Simulation summary

crystal  case  functional  Wiberg bond index (WBI) for the Si-N bond to the departing group  intrinsic atomic orbital partial charge on the central silicon atom [e]  charge of the departing N atom in the intrinsic atomic orbital basis [e]
Si(CH3)(OH)2-NHSiH3 + H2O + NH3 (aq), TS3 of Si-N hydrolysis, SiCN cluster model  3 further explicit waters, etchant at 1 mol/L, associative path; at this point: Si-N breaks  ωB97M-V/SMD//B3LYP-D4  0.23  1.77  -0.96